Computed values

Task: estimate the PBEsol on HSE06 geometries result for Fe on Ga's site next to Zn on Ga's site in β-Ga2O3 in C2/m (charge +2, spin 3, on the Ga site with 4 O at a mean 1.84 Å and the Ga site with 6 O at a mean 2.00 Å, about C1 symmetry, nucleus: Fe with 6 O at 1.78 to 2.16 Å, part of the defect and with the most spin) (remark: transition-metal guests' couplings missed their lab check; the ground state is unsure; not a gapped ground state in this method; the orbital term is left out, and may be large).
Answer: ⁵⁷Fe Fermi contact coupling -8.98 MHz and axial component T of the ⁵⁷Fe hyperfine tensor (A∥ = a_iso + 2T) 2.78 MHz

Q: What does transition-state theory with Eckart tunneling on PBE0-D3(BJ)//ωB97X-D3(BJ) give for the gas-phase reaction Ru(cyclo[CHCHCHCHN])(EtCp) + Si(NH2)4 → Ru(cyclo[CHCHCHCHN])(NHSi(NH2)3) + EtCpH (second reactant: a molecular model of an amino group; surface modeled: silicon nitride; EtCpH: 1-ethylcyclopentadiene) (remark: not checked against measurements; another of the model's groups binds in the highest saddle, which may lie too low)?
A: The log₁₀ of the rate coefficient in cm³ molecule⁻¹ s⁻¹ at 100 °C in the high-pressure limit is -40.5, the log₁₀ of the rate coefficient in cm³ molecule⁻¹ s⁻¹ at 200 °C in the high-pressure limit is -35.3, the log₁₀ of the rate coefficient in cm³ molecule⁻¹ s⁻¹ at 300 °C in the high-pressure limit is -31.9 and the log₁₀ of the rate coefficient in cm³ molecule⁻¹ s⁻¹ at 400 °C in the high-pressure limit is -29.5.

Q: What does RPBE//rev-vdW-DF2 give for H2* → 2 H* on Cp-precovered Ir(211) (2.2 Cp/nm²) (1.82 nm² cell) (remark: the saddle is mainly another motion than the bond's breaking; the clean surface's value is doubtful; the clean surface's cell may differ in width)?
A: The transition-state destabilisation relative to the clean surface, both energies referenced to the gas (positive = less stable) is -0.03 eV.

Q: What does rev-vdW-DF2 give for the reaction chd* → cyclo[CH2CHCHCHCHCH]* + H* on Al/Ru-terminated RuAl(110) (chd: 1,3-cyclohexadiene)?
A: The r(C···H) of the scissile bond in the transition structure is 1.46 Å, the magnitude of the imaginary frequency at the transition state in the rigid-slab approximation is 604 cm⁻¹, the net Bader charge of the adsorbate at the transition state is -0.65 e and the zero-point energy correction to the forward activation energy is -0.12 eV.

Task: estimate the rev-vdW-DF2 result for the band of the Ge-Si stretch of SiH3 bonded to Ge (one mode per cell) at the reacting site after the step Si2H6(g) → SiH3* + SiH3* (at two bonded surface atoms (bare Si and bare Ge)) on H-terminated Si(110) (apart from the reaction site) (1.3 nm² cell) (remark: not checked against measurements; the product may have lower forms; less sure, as it couples to atoms that were held).
Answer: IR intensity per cell with the field normal to the surface 0.0 km/mol

Task: estimate the rev-vdW-DF2//r²SCAN+rVV10 result for the reaction FeI2* → Fe vacancy + FeI2(g) at a top Fe atom (originally bonded to 5 Cl) on (10-14) FeCl2 (1.50 nm² cell) (remark: not checked against measurements; includes a rearrangement of the surface; its electronic state is in doubt; the vacancy's form may be peculiar to r2SCAN+rVV10).
Answer: desorption energy of the etching product 1.67 eV

Task: estimate the RPBE ΔSCF on r²SCAN+rVV10 geometries result for a C atom (in C4CoO4; bonded to O and Co, and to Cu of the surface; one of 6 alike) of reacted Co2(CO)8 (split into 2 × C4CoO4 (on Cu)) on adsorbate-free Cu(111) (coverage 1.14 per nm²) (remark: not checked against measurements; other products may be lower).
Answer: core-level C 1s binding-energy shift (relative to C bonded to O and Co in gaseous Co2(CO)8, a mean over 6 such atoms, after adding the adsorbate-free surface's work function) -2.89 eV

Task: estimate the harmonic transition-state theory on rev-vdW-DF2 result for SiH3CH3(ads) → CH3(ads) + SiH3(ads) on the Si-terminated (10-12) surface of TaSi2 at a N(CH3)2 precoverage of 3.9 nm⁻² (1.53 nm² cell) (remark: this method missed its lab check on clean surfaces' barriers; the layer rearranges into a higher form than its reference, and a lower one may exist; only an estimate, as no saddle converged).
Answer: log10 of the reactive uptake coefficient at 300 °C, excluding site blocking by the layer -22.4

Q: What does HSE give for a Pt-for-Hf substitution (Pt(Hf)) in HZO (HfZrO4) in Pc, #7 (polar orthorhombic phase, Hf and Zr in alternate (001) planes, charge -1, spin 1/2, about C1 symmetry, nucleus: Pt with 5 O at 2.02 to 2.20 Å, part of the defect and with the most spin) (remark: transition-metal guests' couplings missed their lab check; much of the isotropic part may be the PAW potential's error; the orbital term is left out, and may be large)?
A: The ¹⁹⁵Pt principal hyperfine coupling constant (smallest in magnitude) is 1225 MHz, the principal component of A(¹⁹⁵Pt) with the middle absolute value is 1454 MHz, the ¹⁹⁵Pt principal hyperfine coupling constant (largest in magnitude) is 2034 MHz and the core-polarization contribution to the isotropic ¹⁹⁵Pt hyperfine coupling is -1229 MHz.

Q: What does ωB97M-V/SMD//B3LYP-D4 give for the aqueous oxidation of the Ge-H bond of GeH3-H by peracetic acid with HF (3 further explicit waters, etchant at 1 mol/L, its parts already together, one-step oxidation) (remark: this method missed its lab check; B3LYP-D4 and ωB97M-V disagree, so the saddle may be misplaced; probably too high, as this functional overestimates saddles with a long O-O bond; ωB97M-V's barriers for Ge and SiGe are far above those from measured etch rates)?
A: The largest free energy barrier at 25 °C measured from the reactants or any preceding minimum is 136.3 kJ mol⁻¹ and the lg(k/s⁻¹) per bond from Eyring theory at 25 °C and c(preassociated etchant) = 1 mol/L is -11.1.

Q: What does HSE06-D3(BJ)//r²SCAN+rVV10 give for the ligand transfer F* + AlCl(CH3)2 → CH3* + AlFCl(CH3), which hands CH3 to a top In atom (originally bonded to 3 O and 3 F; already with 2 CH3 in place of as many F; already 2.7 Å from its original site) on fluorinated bixbyite In2O3(111), with 3.4 F per nm² (1.78 nm² cell) (remark: not checked against measurements; other bonds change too)?
A: The net reaction energy including product desorption, relative to the separated reactants is -0.17 eV, the E(adsorbed products) − E(separated reactants) is -2.40 eV and the E_des(product) is 2.24 eV.

Q: What does r²SCAN+rVV10 give for a surface Si atom (bonded to F and 3 O, and to N of the adsorbate; 1.2 Å below the adsorbate-free surface's top heavy atom) beside reacted Zr(NMe2)4 (split into C6H18FN3Zr (with F from the slab, on O and Si) and C2H6N (on Si)) on F-covered α-cristobalite SiO2(101) (F coverage = 4.9 nm⁻²) (coverage 0.61 per nm²) (remark: other products may be lower)?
A: The silicon–fluorine bond length is 1.63 Å, the minimum bond distance r_min(Si–O) is 1.65 Å, the longest Si–O bond length is 1.71 Å and the Si–N bond length to the adsorbate is 1.92 Å.